First-principles data

crystal  space group  theory  remark  result  experiment
Bi2GeSe4  R-3m, #166  GW (G0W0 from r2SCAN)  -  computed lowest direct bandgap 0.86 eV; Z_VBM 0.76; Z_CBM 0.79; computed Eg^SOC 0.38 eV; computed spin-orbit-corrected direct band-gap energy 0.38 eV  -
Ba5SrAs4  Immm, #71  HSE06 hybrid DFT  -  computed lowest direct bandgap 0.25 eV; computed Eg^SOC 0.21 eV; computed spin-orbit-corrected direct band-gap energy 0.22 eV  -
NaLa(NH2)4  Cc, #9  HSE06 hybrid DFT  -  computed lowest direct bandgap 4.18 eV; computed Eg^SOC 4.12 eV  -
KPu2Br5  Immm  HSE06 hybrid DFT  -  computed lowest direct bandgap 0.75 eV  -
C14H10Br2CoN2S2  P2/c  r2SCAN+rVV10  -  computed lowest direct bandgap 1.92 eV  -
Si  Pbam, #55  HSE06 hybrid DFT  -  computed lowest direct bandgap 1.64 eV; computed Eg^SOC 1.50 eV  Si (crystalline silicon, Fd-3m): smallest direct gap = 3.35 eV (E0' transition); Si (phase not stated): band gap = 1.17 eV (indirect, X valley)
K2Zn2CrSe4  C2/m  HSE06 hybrid DFT  -  computed lowest direct bandgap 3.13 eV  -
thortveitite-type Sc2Ge2O7  -  GW (G0W0 from r2SCAN)  -  computed lowest direct bandgap 7.15 eV; Z_VBM 0.78; Z_CBM 0.83; computed Eg^SOC 7.15 eV; computed spin-orbit-corrected direct band-gap energy 7.15 eV  -
HoScO2Se  P2_1/m, #11  HSE06 hybrid DFT  4f levels left out  computed lowest direct bandgap 3.79 eV  -
Ag2ScGaSe4  I-4, #82  HSE06 hybrid DFT  -  computed lowest direct bandgap 2.52 eV; computed Eg^SOC 2.44 eV  -
NaFe3(SO4)2(OH)6  C2, #5  HSE06 hybrid DFT  -  computed lowest direct bandgap 3.68 eV  -
RaBe(PO4)F  Cc, #9  HSE06 hybrid DFT  -  computed lowest direct bandgap 7.88 eV; computed Eg^SOC 7.59 eV; computed spin-orbit-corrected direct band-gap energy 7.84 eV  -